1. GaLiSi2O6 clinopyroxene(110) [C2/c], O-terminated, with GaO beneath, from the bulk band edges: DFT-HSE06 electron affinity (EA) 2.78 eV
2. A-type Y2O3 [P-3m1], interstitial O: DFT-HSE06 (remark: further charges may be stable) transition level ε(0/+2) measured from the VBM 0.02 eV, transition level ε(0/+2) measured down from the CBM 5.73 eV, transition level ε(-2/0) measured from the VBM 2.70 eV, transition level ε(-2/0) measured down from the CBM 3.04 eV
3. AuAg3Se2 [I4_132]: r²SCAN with HSE06 band edges (remark: only lower bounds) p-type limit of EF − EV -0.05 eV, n-type doping limit below the CBM 0.12 eV
4. PdLa(001) [Cmcm], PdLa-terminated, with PdLa beneath: DFT-r2SCAN shift of the outer La atoms toward the vacuum, relative to the slab midplane -0.06 angstrom, shift of the outer Pd atoms toward the vacuum, relative to the slab midplane -0.21 angstrom
5. PbTe0.114Se0.886 [Fm-3m], random substitutional alloy: r²SCAN+rVV10 mixing enthalpy 6.5 meV/atom, interaction parameter Ω 0.128 eV per shared site, ρ 8.20 g/cm^3, volume in excess of the Vegard's law prediction 0.1 %
6. Na5Pr4Si4O16F [I-4], Cl on O's site, site 8g at 0.11 0.38 0.03, in the growth that favours it most: r²SCAN with HSE06 band edges formation energy ΔEf with the Fermi level at the center of the bandgap 1.09 eV
7. SnSr2BaO(001) [P4/mmm], Sr2O-terminated, with BaSn beneath: r²SCAN+rVV10 work function φ 2.93 eV
8. CdGeAsP [Cc], lithium on the cadmium site (LiCd), in the growth that favours it most: r²SCAN with HSE06 band edges defect formation energy of the 0 charge state for EF at the valence band edge 0.97 eV, defect formation energy of the -1 charge state for EF at the valence band edge 0.98 eV
9. Ruddlesden-Popper Fe2Sr3O7(001), O-terminated, with Sr beneath: DFT-r2SCAN local magnetic moment of the topmost Fe atoms 3.12 Bohr magnetons
10. Fr2KI3 [P-3m1]: r²SCAN+rVV10 E_form -1.68 eV atom⁻¹
11. τ-MnAl [P4/mmm], dilute S solute: DFT-r2SCAN (remark: it replaces Al; with a chemical potential of -0.6 eV for the replaced atom) enthalpy of solution from the pure element 0.64 eV
12. SrCu2GeS4 [P3221], Sr on Cu's site: DFT-HSE06 transition level ε(-1/+1) measured from the VBM 1.83 eV, transition level ε(-1/+1) measured down from the CBM 0.55 eV